{"compound": "tetragonal ordered Mg0.5Cd0.5S", "space_group": "P-4m2", "method": "HSE06", "atomic volume [Å^3/atom]": 24}
{"compound": "CaFeO3", "space_group": "P21/c", "method": "HSE06", "magnetic moment per atom [μB per atom]": 0.8}
{"compound": "monoclinic Zn12CdMg11O24", "space_group": "Pm", "method": "G0W0 from r²SCAN", "bandgap calculated with G0W0 [eV]": 4.39}
{"compound": "orthorhombic ReWB4", "space_group": "Pmma", "method": "r2SCAN", "density [g/cc]": 12.33, "ΔE vs. competing phases [meV atom⁻¹]": 3, "crystal binding energy relative to isolated atoms [eV/atom]": 7.08, "total density of states (TDOS) at E_F [per eV per atom]": 0.26}
{"compound": "Sr5Ta6O20", "space_group": "P-1", "method": "r²SCAN+rVV10", "density [g/cc]": 7.18, "ΔE vs. competing phases [meV atom⁻¹]": 14, "crystal binding energy relative to isolated atoms [eV/atom]": 7.12}
{"compound": "TiV2C2", "space_group": "R-3m", "system": "(01-15) surface", "method": "LDA", "work function [eV]": 4.7}
{"compound": "Mo20FeSi42", "space_group": "P2", "system": "interstitial H", "method": "r2SCAN", "binding energy E_b of one inserted H atom [eV]": -1.78, "effective volume of one added hydrogen atom [Å^3]": 3.6, "change in total cell magnetisation on addition of one hydrogen atom [μ_B]": 1}
{"compound": "rhombohedral Nd3AsSe3", "space_group": "R3c", "method": "r²SCAN+rVV10", "atomic volume [Å^3/atom]": 25}
{"compound": "hexagonal Ge2NbN4", "space_group": "P63/mmc", "method": "r2SCAN", "formation energy from the elements [eV/atom]": -0.5}
{"compound": "monoclinic Ti9Na2N12", "space_group": "C2/m", "method": "PBEsol", "formation energy from the elements [eV/atom]": -1.5}
{"compound": "rhombohedral InYSe2", "space_group": "R-3m", "method": "DD-r²SCANH with spin-orbit coupling", "calculated E_gap [eV]": 1.4}
{"compound": "monoclinic Hg2CaO2", "space_group": "C2/m", "method": "r2SCAN", "atomic volume [Å^3/atom]": 19}